Simulation summary

Calculations on B_Al in Al3Sc(111) (top surface layer, Al/Sc-terminated) (B moves off-site on relaxation) with RPBE on rescaled rev-vdW-DF2 geometries (remark: the same calculation in rev-vdW-DF2 missed its lab check on pure metals) yield a substitution energy (B taken from gaseous BH3 minus 3/2 H2, Al returned to solid Al) of 0.97 eV and a segregation energy (from the like site 4.9 Å deep, negative if this site is favored) of -0.29 eV.

With rev-vdW-DF2, we obtain for Br in place of one Si atom 2.7 Å below the Si-terminated hexagonal MoSi2(10-11) surface (remark: this method missed its lab check on pure metals; metastable, as a structure with a displaced host atom lies lower) a substitution energy (Br taken from gaseous HBr minus ½ H2, Si returned to solid Si) of 3.45 eV and a segregation energy (from the like site 4.5 Å deep, negative if this site is favored) of -0.60 eV.